Computed values

| formula | space group | functional | high-frequency dielectric constant (HSE06) |
|---|---|---|---|
| cristobalite-type BAsO4 | I-4 | HSE06, on the structure from r²SCAN | 2.76 |
| lanthanum scandium oxide La₃ScO₆ | R3̄ | HSE06, on the structure from r²SCAN | 3.82 |